DFT results

Calculations on the calcium zirconium bismuth nitride Ca$_2$Zr$_{10}$Bi$_2$N$_5$ (I$\bar{4}$m2, tetragonal) with r2SCAN meta-GGA yield a shear modulus of 53 GPa and a Young's modulus of 137 GPa.
With r2SCAN meta-GGA, we obtain for the lutetium beryllium oxide Lu$_2$BeO$_4$ (Pnma, orthorhombic) a shear modulus of 69 GPa and a Young's modulus of 177 GPa.
With r2SCAN meta-GGA, we obtain for the radium magnesium germanide RaMgGe (P4/nmm, tetragonal) a shear modulus of 22 GPa and a Young's modulus of 54 GPa.
With r2SCAN meta-GGA, we obtain for KGeTaO$_5$ (P$\bar{1}$, triclinic) a shear modulus of 56 GPa and a Young's modulus of 135 GPa.
Calculations on Mn8AlSi15O40 (P1) with r2SCAN+U yield a shear modulus of 76 GPa and a Young's modulus of 191 GPa.
Calculations on the scandium titanium carbide Sc$_6$Ti$_{21}$C$_{26}$ (Fm$\bar{3}$m, cubic) with DFT (PBEsol) yield a shear modulus of 157 GPa and a Young's modulus of 385 GPa.
With r2SCAN meta-GGA, we obtain for NaCuZnSiS$_4$ (I$\bar{4}$, tetragonal) a shear modulus of 20 GPa and a Young's modulus of 55 GPa.
Calculations on LaO (lanthanum monoxide) (P$\bar{3}$m1, trigonal) with r2SCAN+rVV10 yield a shear modulus of 27 GPa and a Young's modulus of 70 GPa.
With r2SCAN meta-GGA, we obtain for the gallium iridium oxide GaIr$_2$O$_6$ (P321, trigonal) a shear modulus of 114 GPa and a Young's modulus of 297 GPa.
Calculations on Ge$_2$WO$_2$F$_6$ (Pc, monoclinic) with r2SCAN+rVV10 yield a shear modulus of 15 GPa and a Young's modulus of 36 GPa.
With r2SCAN+U, we obtain for the magnesium vanadium oxide Mg$_4$V$_2$O$_9$ (Ibam, orthorhombic) a shear modulus of 25 GPa and a Young's modulus of 62 GPa.
Calculations on the tantalum tungsten carbide TaW$_2$C$_3$ (P$\bar{6}$2m, hexagonal) with r2SCAN meta-GGA yield a shear modulus of 239 GPa and a Young's modulus of 589 GPa.
Calculations on RbTh$_2$(AsO$_4$)$_3$ (C2/c, monoclinic) with r2SCAN meta-GGA yield a shear modulus of 41 GPa and a Young's modulus of 106 GPa.
Calculations on the tantalum carbide Ta$_4$C$_3$ (R3m, rhombohedral) with r2SCAN meta-GGA yield a shear modulus of 174 GPa and a Young's modulus of 436 GPa.
With r2SCAN+rVV10, we obtain for the rubidium gadolinium scandium oxide Rb$_2$GdScO$_4$ (P2/m, monoclinic) a shear modulus of 57 GPa and a Young's modulus of 143 GPa.
With r2SCAN meta-GGA, we obtain for the calcium iron aluminum silicide CaFe$_2$Al$_8$Si$_2$ (Cmcm, orthorhombic) a shear modulus of 85 GPa and a Young's modulus of 205 GPa.
With r2SCAN meta-GGA, we obtain for YHg2 (P6/mmm) a shear modulus of 34 GPa and a Young's modulus of 89 GPa.
Calculations on Ba$_2$AlNbO$_6$ (barium aluminum niobate) (Fm$\bar{3}$m, cubic) with r2SCAN meta-GGA yield a shear modulus of 105 GPa and a Young's modulus of 262 GPa.
Calculations on the silver bismuth copper oxide Ag$_3$BiCu$_3$O$_8$ (C2/m, monoclinic) with r2SCAN meta-GGA yield a shear modulus of 28 GPa and a Young's modulus of 77 GPa.
Calculations on IrPd12Pt12Cu7 (P4/mmm) with r2SCAN meta-GGA yield a shear modulus of 69 GPa and a Young's modulus of 186 GPa.
Calculations on the potassium barium aluminum telluride KBaAlTe$_3$ (Pnma, orthorhombic) with r2SCAN+rVV10 yield a shear modulus of 14 GPa and a Young's modulus of 34 GPa.
With r2SCAN meta-GGA, we obtain for ZnInAlTiN$_4$ (Pc, monoclinic) a shear modulus of 74 GPa and a Young's modulus of 194 GPa.
Calculations on the lithium vanadium fluoride Li$_2$VF$_6$ (C2/m, monoclinic) with r2SCAN+rVV10 yield a shear modulus of 21 GPa and a Young's modulus of 55 GPa.
With r2SCAN meta-GGA, we obtain for the titanium tantalum nitride Ti$_2$TaN$_3$ (P6$_3$/mmc, hexagonal) a shear modulus of 212 GPa and a Young's modulus of 520 GPa.
Calculations on the lithium platinum silicide Li$_2$PtSi$_3$ (P6$_3$/mmc, hexagonal) with r2SCAN meta-GGA yield a shear modulus of 67 GPa and a Young's modulus of 169 GPa.
Calculations on intermetallic PtTl$_2$ (I4/mcm, tetragonal) with r2SCAN+rVV10 yield a shear modulus of 26 GPa and a Young's modulus of 70 GPa.
With r2SCAN meta-GGA, we obtain for NaSc30Se45 (C2/m) a shear modulus of 17 GPa and a Young's modulus of 41 GPa.
Calculations on the gallium aluminum arsenide Ga$_2$Al$_7$As$_9$ (P31m, trigonal) with r2SCAN+rVV10 yield a shear modulus of 45 GPa and a Young's modulus of 113 GPa.
With r2SCAN meta-GGA, we obtain for the nickel vanadium oxide NiV$_9$O$_{15}$ (P$\bar{1}$, triclinic) a shear modulus of 77 GPa and a Young's modulus of 209 GPa.
With r2SCAN+U, we obtain for Li$_4$Fe$_3$Cr$_3$V$_2$O$_{16}$ (P$\bar{1}$, triclinic) a shear modulus of 67 GPa and a Young's modulus of 169 GPa.
With r2SCAN meta-GGA, we obtain for Pr7Ni3 (P63mc) a shear modulus of 10 GPa and a Young's modulus of 28 GPa.
Calculations on CeCo2P2 (P4/nmm) with r2SCAN meta-GGA yield a shear modulus of 97 GPa and a Young's modulus of 243 GPa.